| Crystal | Functional | Remark | hop frequency per pathway in the easiest direction at 25 °C [s⁻¹] | hop frequency per pathway in the easiest direction at 100 °C [s⁻¹] | hop frequency per pathway in the easiest direction at 250 °C [s⁻¹] | hop frequency per pathway in the easiest direction at 400 °C [s⁻¹] |
|---|---|---|---|---|---|---|
| Ti/ML-WSe₂ (single adatom) at 3% biaxial tension | transition-state theory on PBEsol with r²SCAN+rVV10's prefactor | the same calculation in r2SCAN+rVV10 missed its lab check on barriers; a closer site of lower spin may have been missed | 35 | 7300 | 3.2e+06 | 9.2e+07 |
| lone Ti ad-atom on Re(0001) | transition-state theory on r²SCAN+rVV10 | this method missed its lab check on barriers | 2.4e+09 | 9.4e+09 | 4.5e+10 | 1.1e+11 |
| lone N ad-atom on Ta(100) | transition-state theory on PBEsol with r²SCAN+rVV10's prefactor | the same calculation in r2SCAN+rVV10 missed its lab check on barriers | 1.5e-14 | 3.6e-09 | 0.0049 | 12 |